Calculated properties

We ran ωB97X-D3(BJ) on gaseous MoCl2Br⁻ (quintet, anion of: bromodichloromolybdenum) and found that its highest Hirshfeld spin population on one Cl atom is 0.15 and its Hirshfeld spin population on the Br atom is 0.14.

When gaseous SiCl3(NSi2H6)⁻ (doublet, anion of: trichloro(disilylamino)silane) is calculated with ωB97X-D3(BJ), the highest Hirshfeld spin population on one Cl atom is 0.18 and the Hirshfeld spin population on the disilylamido ligand is 0.05.

We ran ωB97X-D3(BJ) on gaseous HfCl3Br⁺ (doublet, cation of: bromotrichlorohafnium) and found that its highest Hirshfeld spin population on one Cl atom is 0.33 and its Hirshfeld spin population on the Br atom is 0.67.

When gaseous BCl2Br⁺ (doublet, cation of: bromodichloroborane) is calculated with ωB97X-D3(BJ), the highest Hirshfeld spin population on one Cl atom is 0.28 and the Hirshfeld spin population on the Br atom is 0.70.

When gaseous LaCl3(OMe2)⁺ (doublet, cation of: trichloro(dimethyl ether)lanthanum) is calculated with ωB97X-D3(BJ), the highest Hirshfeld spin population on one Cl atom is 0.51 and the Hirshfeld spin population on the dimethyl ether ligand is 0.00.

We ran ωB97X-D3(BJ) on gaseous ZrCl3(NHtBu)⁺ (doublet, cation of: (tert-butylamido)trichlorozirconium) and found that its highest Hirshfeld spin population on one Cl atom is 0.01 and its Hirshfeld spin population on the tert-butylamido ligand is 0.93.

We ran ωB97X-D3(BJ) on gaseous ZrCl4(SMe2)⁻ (doublet, anion of: tetrachloro(dimethyl sulfide)zirconium) and found that its highest Hirshfeld spin population on one Cl atom is 0.06 and its Hirshfeld spin population on the dimethyl sulfide ligand is 0.05.

When gaseous SnCl3(OCH2CF3)⁺ (doublet, cation of: trichloro(2,2,2-trifluoroethoxo)tin) is calculated with ωB97X-D3(BJ), the highest Hirshfeld spin population on one Cl atom is 0.01 and the Hirshfeld spin population on the 2,2,2-trifluoroethoxo ligand is 0.98.

When gaseous TaCl4(dmae)⁺ (doublet, cation of: tetrachloro(2-dimethylaminoethoxo)tantalum) is calculated with ωB97X-D3(BJ), the highest Hirshfeld spin population on one Cl atom is 0.49 and the Hirshfeld spin population on the 2-dimethylaminoethoxo ligand is 0.00.

We ran ωB97X-D3(BJ) on gaseous TiCl4(CO)⁺ (doublet, cation of: carbonyltetrachlorotitanium) and found that its highest Hirshfeld spin population on one Cl atom is 0.50 and its Hirshfeld spin population on the carbonyl ligand is 0.00.

When gaseous MoCl5(NMe3) (name: pentachloro(trimethylamine)molybdenum) is calculated with ωB97X-D3(BJ), the highest Hirshfeld spin population on one Cl atom is 0.08 and the Hirshfeld spin population on the trimethylamine ligand is 0.01.

We ran ωB97X-D3(BJ) on gaseous HfCl4(OMe2)⁻ (doublet, anion of: tetrachloro(dimethyl ether)hafnium) and found that its highest Hirshfeld spin population on one Cl atom is 0.07 and its Hirshfeld spin population on the dimethyl ether ligand is 0.07.

We ran ωB97X-D3(BJ) on gaseous GeCl3(OH)⁻ (doublet, anion of: trichloro(hydroxy)germane) and found that its highest Hirshfeld spin population on one Cl atom is 0.21 and its Hirshfeld spin population on the hydroxo ligand is 0.04.

When gaseous RhFCl2 (name: dichlorofluororhodium) is calculated with ωB97X-D3(BJ), the highest Hirshfeld spin population on one Cl atom is 0.24.

When gaseous TaCl4(OiPr)⁻ (doublet, anion of: tetrachloro(isopropoxo)tantalum) is calculated with ωB97X-D3(BJ), the highest Hirshfeld spin population on one Cl atom is 0.06 and the Hirshfeld spin population on the isopropoxo ligand is 0.00.

When gaseous MoCl3(NMe2)⁺ (doublet, cation of: trichloro(dimethylamido)molybdenum) is calculated with ωB97X-D3(BJ), the highest Hirshfeld spin population on one Cl atom is 0.09 and the Hirshfeld spin population on the dimethylamido ligand is -0.04.

When gaseous RuCl3(NH2)⁺ (doublet, cation of: amidotrichlororuthenium) is calculated with ωB97X-D3(BJ), the highest Hirshfeld spin population on one Cl atom is 0.15 and the Hirshfeld spin population on the amido ligand is 0.11.

When gaseous TaCl4(SMe)⁺ (doublet, cation of: tetrachloro(methanethiolato)tantalum) is calculated with ωB97X-D3(BJ), the highest Hirshfeld spin population on one Cl atom is 0.03 and the Hirshfeld spin population on the methanethiolato ligand is 0.93.

We ran ωB97X-D3(BJ) on gaseous MoCl4Br (name: bromotetrachloromolybdenum) and found that its highest Hirshfeld spin population on one Cl atom is 0.07 and its Hirshfeld spin population on the Br atom is 0.04.

We ran ωB97X-D3(BJ) on gaseous TiCl3(OSiMe3)⁻ (doublet, anion of: trichloro(trimethylsiloxo)titanium) and found that its highest Hirshfeld spin population on one Cl atom is 0.04 and its Hirshfeld spin population on the trimethylsiloxo ligand is 0.01.

When gaseous PCl2(NEtMe)⁻ (doublet, anion of: dichloro(ethylmethylamino)phosphine) is calculated with ωB97X-D3(BJ), the highest Hirshfeld spin population on one Cl atom is 0.08 and the Hirshfeld spin population on the ethylmethylamido ligand is 0.15.

When gaseous SnCl3(NHMe)⁻ (doublet, anion of: trichloro(methylamido)tin) is calculated with ωB97X-D3(BJ), the highest Hirshfeld spin population on one Cl atom is 0.19 and the Hirshfeld spin population on the methylamido ligand is 0.05.

We ran ωB97X-D3(BJ) on gaseous WCl5(SMe)⁻ (doublet, anion of: pentachloro(methanethiolato)tungsten) and found that its highest Hirshfeld spin population on one Cl atom is 0.06 and its Hirshfeld spin population on the methanethiolato ligand is 0.01.

We ran ωB97X-D3(BJ) on gaseous SiCl3(NH2)⁻ (doublet, anion of: aminotrichlorosilane) and found that its highest Hirshfeld spin population on one Cl atom is 0.17 and its Hirshfeld spin population on the amido ligand is 0.03.

When gaseous HfCl3(Me-amd)⁻ (doublet, anion of: trichloro(N,N'-dimethylacetamidinato)hafnium) is calculated with ωB97X-D3(BJ), the highest Hirshfeld spin population on one Cl atom is 0.02 and the Hirshfeld spin population on the N,N'-dimethylacetamidinato ligand is 0.84.

When gaseous SnCl2(OH) (name: dichloro(hydroxo)tin) is calculated with ωB97X-D3(BJ), the highest Hirshfeld spin population on one Cl atom is 0.15 and the Hirshfeld spin population on the hydroxo ligand is 0.14.

When gaseous MoCl3(NMe2)⁻ (quartet, anion of: trichloro(dimethylamido)molybdenum) is calculated with ωB97X-D3(BJ), the highest Hirshfeld spin population on one Cl atom is 0.13 and the Hirshfeld spin population on the dimethylamido ligand is 0.09.

When gaseous RuCl3(NH2)⁻ (quartet, anion of: amidotrichlororuthenium) is calculated with ωB97X-D3(BJ) (remark: a ground state's spin is unsure), the highest Hirshfeld spin population on one Cl atom is 0.13 and the Hirshfeld spin population on the amido ligand is 0.25.

When gaseous HfCl4(thf)⁺ (doublet, cation of: tetrachloro(tetrahydrofuran)hafnium) is calculated with ωB97X-D3(BJ), the highest Hirshfeld spin population on one Cl atom is 0.54 and the Hirshfeld spin population on the tetrahydrofuran ligand is 0.00.

When gaseous SiCl3(OSiH3)⁻ (doublet, anion of: trichloro(siloxy)silane) is calculated with ωB97X-D3(BJ), the highest Hirshfeld spin population on one Cl atom is 0.19 and the Hirshfeld spin population on the siloxo ligand is 0.03.

When gaseous InCl2(NHtBu)⁻ (doublet, anion of: (tert-butylamido)dichloroindium) is calculated with ωB97X-D3(BJ), the highest Hirshfeld spin population on one Cl atom is 0.10 and the Hirshfeld spin population on the tert-butylamido ligand is 0.11.

We ran ωB97X-D3(BJ) on gaseous MoCl5(AsH3)⁻ (triplet, anion of: (arsine)pentachloromolybdenum) and found that its highest Hirshfeld spin population on one Cl atom is 0.12 and its Hirshfeld spin population on the arsine ligand is 0.01.